DFT results

Task: estimate the DFT (r2SCAN) result for an O atom (bonded to 1 In, 1 Ga and 1 Zn; 3.05 Å from the defect) at interstitial H (charge -1; as H on metal; nearest metals In at 1.8 Å, In at 1.9 Å, In at 2.6 Å, Zn at 3.2 Å and In at 3.6 Å) in amorphous InGaZnO₄ generated with a cooling rate of 270 K/ps (remark: not checked against measurements; a learned potential made the glass; usually not the lowest form at this charge; without the cell's charged background, about 0.2 eV higher per unit of positive charge; with the core hole its sign may differ).
Answer: initial-state contribution to the O 1s binding energy shift from the average over O atoms in the defect-free film -0.33 eV and O 1s binding energy shift without final-state effects, relative to the same atom in the absence of the defect 0.06 eV

Task: estimate the DFT (r2SCAN) result for an O atom (bonded to 1 Ga and 2 Zn; 3.63 Å from the defect) at interstitial H (charge -1; as a hydroxyl; nearest metals Zn at 2.5 Å, Zn at 2.6 Å, In at 2.7 Å, In at 2.8 Å and Zn at 2.9 Å) in amorphous phase of In-Ga-Zn-O with 1:1:4 cation stoichiometry (remark: not checked against measurements; a learned potential made the glass; it may ionize in a larger cell; metals trap two of the electrons, and in HSE06 such forms are almost never as stable as charge +1; without the cell's charged background, about 0.2 eV higher per unit of positive charge; with the core hole its sign may differ).
Answer: initial-state contribution to the O 1s binding energy shift from the average over O atoms in the defect-free film -0.17 eV and O 1s binding energy shift without final-state effects, relative to the same atom in the absence of the defect 0.03 eV

Task: estimate the DFT (r2SCAN) result for an O atom (of a hydroxyl; neighbours In at 2.24 Å (which has 5 O), In at 2.25 Å (6 O), In at 2.37 Å (6 O); H at 0.993 Å; 0.99 Å from the defect) at interstitial H (charge -1; as a hydroxyl; nearest metals In at 2.6 Å, In at 2.8 Å, In at 2.9 Å, Ga at 3.0 Å and In at 3.1 Å) in amorphous phase of In-Ga-Zn-O with 2:2:1 cation stoichiometry (remark: not checked against measurements; a learned potential made the glass; the structure isn't a minimum in HSE06; metals trap two of the electrons, and in HSE06 such forms are almost never as stable as charge +1; includes a lasting rearrangement of the glass; without the cell's charged background, about 0.2 eV higher per unit of positive charge; with the core hole its sign may differ).
Answer: initial-state contribution to the O 1s binding energy shift from the average over O atoms in the defect-free film 0.65 eV and O 1s binding energy shift without final-state effects, relative to the same atom in the absence of the defect 1.09 eV

Task: estimate the DFT (r2SCAN) result for an O atom (neighbours Zn at 2.01 Å (which has 4 O), In at 2.08 Å (5 O), In at 2.09 Å (5 O); 2.56 Å from the defect) at an O vacancy holding one H (charge +1; as H on metal; the missing O was bonded to 1 In and 2 Ga; nearest metals Ga at 1.8 Å, In at 2.0 Å, Ga at 2.7 Å, Zn at 3.2 Å and In at 3.3 Å) in amorphous phase of In-Ga-Zn-O with 2:1:1 cation stoichiometry (remark: not checked against measurements; a learned potential made the glass; without the cell's charged background, about 0.2 eV higher per unit of positive charge; with the core hole its sign may differ).
Answer: initial-state contribution to the O 1s binding energy shift from the average over O atoms in the defect-free film 0.20 eV and O 1s binding energy shift without final-state effects, relative to the same atom in the absence of the defect 0.24 eV

Q: What does DFT (r2SCAN) give for an O atom (bonded to 1 In, 1 Ga and 1 Zn; 3.28 Å from the defect) at an O vacancy holding two H (charge 0; as two H on metals; the missing O was bonded to 2 In and 1 Zn; nearest metals In at 2.0 Å, Zn at 2.3 Å, In at 2.4 Å, Ga at 2.8 Å and Ga at 3.4 Å) in amorphous phase of In-Ga-Zn-O with 3:2:1 cation stoichiometry (remark: not checked against measurements; a learned potential made the glass; with the core hole its sign may differ)?
A: The initial-state contribution to the O 1s binding energy shift from the average over O atoms in the defect-free film is -0.20 eV and the O 1s binding energy shift without final-state effects, relative to the same atom in the absence of the defect is 0.20 eV.

Q: What does DFT (r2SCAN) give for an O atom (bonded to 4 Zn; 3.03 Å from the defect) at interstitial H (charge -1; as a hydroxyl; nearest metals Zn at 2.4 Å, In at 2.5 Å, Zn at 2.6 Å, In at 2.6 Å and Zn at 2.8 Å) in amorphous In-Zn-O with In:Zn = 1:3 (remark: not checked against measurements; a learned potential made the glass; metals trap two of the electrons, and in HSE06 such forms are almost never as stable as charge +1; includes a lasting rearrangement of the glass; without the cell's charged background, about 0.2 eV higher per unit of positive charge; with the core hole its sign may differ)?
A: The initial-state contribution to the O 1s binding energy shift from the average over O atoms in the defect-free film is 0.22 eV and the O 1s binding energy shift without final-state effects, relative to the same atom in the absence of the defect is 0.11 eV.

Q: What does DFT (r2SCAN) give for an O atom (bonded to 4 In; 3.92 Å from the defect) at interstitial H (charge +1; as a hydroxyl; nearest metals In at 2.5 Å, In at 2.6 Å, In at 2.9 Å, In at 3.1 Å and In at 3.3 Å) in amorphous In2O3 (remark: not checked against measurements; a learned potential made the glass; the structure isn't a minimum in HSE06; without the cell's charged background, about 0.2 eV higher per unit of positive charge; with the core hole its sign may differ)?
A: The initial-state contribution to the O 1s binding energy shift from the average over O atoms in the defect-free film is -0.13 eV and the O 1s binding energy shift without final-state effects, relative to the same atom in the absence of the defect is 0.02 eV.

Q: What does DFT (r2SCAN) give for an O atom (bonded to 1 In, 1 Ga and 1 Zn; 3.31 Å from the defect) at interstitial H (charge +1; as a hydroxyl; nearest metals Ga at 2.4 Å, Zn at 2.5 Å, Ga at 3.2 Å, In at 3.3 Å and In at 3.6 Å) in amorphous In-Ga-Zn oxide (In:Ga:Zn = 1:1:2) (remark: not checked against measurements; a learned potential made the glass; without the cell's charged background, about 0.2 eV higher per unit of positive charge; with the core hole its sign may differ)?
A: The initial-state contribution to the O 1s binding energy shift from the average over O atoms in the defect-free film is 0.00 eV and the O 1s binding energy shift without final-state effects, relative to the same atom in the absence of the defect is 0.17 eV.

Task: estimate the DFT (r2SCAN) result for an O atom (bonded to 3 In and 1 Zn; 2.65 Å from the defect) at interstitial H (charge -1; as H on metal; nearest metals In at 1.9 Å, In at 1.9 Å, Zn at 2.8 Å, Zn at 2.9 Å and In at 3.1 Å) in amorphous In-Zn-O with In:Zn = 5:1 (remark: not checked against measurements; a learned potential made the glass; usually not the lowest form at this charge; includes a lasting rearrangement of the glass; without the cell's charged background, about 0.2 eV higher per unit of positive charge; with the core hole its sign may differ).
Answer: initial-state contribution to the O 1s binding energy shift from the average over O atoms in the defect-free film -0.14 eV and O 1s binding energy shift without final-state effects, relative to the same atom in the absence of the defect -0.05 eV

Task: estimate the DFT (r2SCAN) result for an O atom (bonded to 2 In and 1 Ga; 3.24 Å from the defect) at an O vacancy holding one H (charge -1; as H on metal; the missing O was bonded to 1 In and 2 Ga; nearest metals Ga at 1.5 Å, In at 1.6 Å, Ga at 2.3 Å, Ga at 3.3 Å and Zn at 3.6 Å) in amorphous phase of In-Ga-Zn-O with 1:4:1 cation stoichiometry (remark: not checked against measurements; a learned potential made the glass; metals trap two of the electrons, and in HSE06 such forms are almost never as stable as charge +1; without the cell's charged background, about 0.2 eV higher per unit of positive charge; with the core hole its sign may differ).
Answer: initial-state contribution to the O 1s binding energy shift from the average over O atoms in the defect-free film -0.04 eV and O 1s binding energy shift without final-state effects, relative to the same atom in the absence of the defect -0.16 eV

Task: estimate the DFT (r2SCAN) result for an O atom (bonded to 1 In and 3 Zn; 2.60 Å from the defect) at an O vacancy (charge +2; the missing O was bonded to 2 In and 2 Zn; nearest metals Zn at 1.9 Å, In at 2.2 Å, In at 2.3 Å, Zn at 2.5 Å and In at 3.6 Å) in amorphous phase of In-Ga-Zn-O with 3:1:2 cation stoichiometry (remark: not checked against measurements; a learned potential made the glass; without the cell's charged background, about 0.2 eV higher per unit of positive charge; with the core hole its sign may differ).
Answer: initial-state contribution to the O 1s binding energy shift from the average over O atoms in the defect-free film 0.11 eV and O 1s binding energy shift without final-state effects, relative to the same atom in the absence of the defect 0.61 eV

Task: estimate the DFT (r2SCAN) result for an O atom (bonded to 1 In, 1 Ga and 2 Zn; 3.21 Å from the defect) at an O vacancy (charge 0; the missing O was bonded to 1 In, 1 Ga and 2 Zn; nearest metals Ga at 1.5 Å, In at 2.0 Å, Zn at 2.1 Å, Zn at 2.8 Å and Zn at 2.9 Å) in amorphous phase of In-Ga-Zn-O with 5:1:6 cation stoichiometry (remark: not checked against measurements; a learned potential made the glass; with the core hole its sign may differ).
Answer: initial-state contribution to the O 1s binding energy shift from the average over O atoms in the defect-free film 0.08 eV and O 1s binding energy shift without final-state effects, relative to the same atom in the absence of the defect 0.01 eV

Task: estimate the DFT (r2SCAN) result for an O atom (bonded to 2 In and 1 Ga; 3.37 Å from the defect) at an O vacancy (charge +2; the missing O was bonded to 2 In, 1 Ga and 1 Zn; nearest metals Ga at 2.0 Å, In at 2.1 Å, In at 2.5 Å, Zn at 2.6 Å and Zn at 3.2 Å) in amorphous phase of In-Ga-Zn-O with 4:2:3 cation stoichiometry (remark: not checked against measurements; a learned potential made the glass; without the cell's charged background, about 0.2 eV higher per unit of positive charge; with the core hole its sign may differ).
Answer: initial-state contribution to the O 1s binding energy shift from the average over O atoms in the defect-free film 0.26 eV and O 1s binding energy shift without final-state effects, relative to the same atom in the absence of the defect 0.11 eV